DFT results

When a thin film exposing the (010) face of ordered Cd0.8Zn0.2S (thickness ≈ 10 Å, indexed as {110} in the underlying cubic cell, O substituted for the outermost S) is calculated with r²SCAN, the calculated min. direct gap is 1.336 eV.

We ran HISS on TiRu2Si (Fm-3m) and found that its calculated min. direct gap is 1.649 eV.